Simulation summary

According to PET-OMAD-S (machine-learned potential), In3Ga3PAs5 (space group Pmm2) (remark: without LO-TO splitting) has a top optical phonon of 319 cm⁻¹.
At the LDA level, cubic perovskite barium metasilicate shows a mean electron mass of 0.27 electron masses.